Calculated properties

rigid-ion Morse (force field) gives TiZrSrBaO$_6$ in Pmm2 (uniaxial strain ε = +1.5% along [001]) (remark: doubtful) an average volume per atom of 13.6 Å³/atom.
GGA-PBEsol gives Cd$_2$Hf in Fd$\bar{3}$m a Poisson's ratio (Hill) of 0.297, an aggregate compressional wave velocity V$_P$ of 3.954 km/s, a polycrystalline transverse sound velocity of 2.126 km/s and a Debye temperature Θ$_D$ from the average sound velocity of 259.6 K.
GGA-PBEsol gives PbMg5S3Se3 in Cm an average volume per atom of 25.8 Å³/atom.
GGA-PBE gives AlB4Sb5 in R3m an electronic density of states near the Fermi level (within about 0.2 eV) of 0.115 states/eV per atom.
PET-OMat-S (machine-learned potential) gives NbZrSi$_2$ in P2$_1$/m a lowest ω$_{opt}$(Γ) (< 0 if imaginary) of 147.1 cm^-1.
PET-OMAD-S (machine-learned potential) gives HfZr2C2N in P3m1 a lowest ω$_{opt}$(Γ) (< 0 if imaginary) of 119.1 cm^-1.
PET-MAD-S 1.6+D3(BJ) (machine-learned potential) predicts that Ca$_2$Rb$_2$Cl$_5$Br in Cmmm has a bulk modulus B of 26 GPa.
GFN1-xTB (tight binding) predicts that B1 PbSe has an aggregate compressional wave velocity V$_P$ of 4.197 km/s, a polycrystalline transverse sound velocity of 2.295 km/s and a Debye temperature Θ$_D$ from the average sound velocity of 257.2 K. As measured, PbSe (Fm-3m) has a longitudinal speed of sound of 3220 m/s (NaCl type), a transverse speed of sound of 1750 m/s (300 K, ultrasonic pulse-echo) and a Debye temperature of 138 K (cubic, single crystal).
GFN1-xTB (tight binding) predicts that SnPb$_4$Se$_3$Te$_2$ in Cm has an isotropic shear modulus μ (Hill approximation) of 47.02 GPa, an E$_{Hill}$ of 121.3 GPa, a Poisson's ratio (Hill) of 0.290, an aggregate compressional wave velocity V$_P$ of 4.216 km/s, a polycrystalline transverse sound velocity of 2.294 km/s and a Debye temperature Θ$_D$ from the average sound velocity of 254.7 K.
PBE+D3(BJ) gives Sn2ZrS3Se3 in P3m1 an average volume per atom of 23.7 Å³/atom.
rSCAN gives FePd$_3$ in I4/mmm a magnetic moment of 1.04 μB per atom. Experiment gives FePd3 (phase not stated) a saturation moment per atom of 1.09 μB (atomically ordered, extrapolated to 0 K and infinite field, magnetic induction).
GGA-PBE gives orthorhombic perovskite NbKO$_3$ (under biaxial strain of -2.25% in the (100) plane) (remark: doubtful: it includes the strain energy of another functional's geometry) an E$_{strain}$ of 37.36 meV/atom.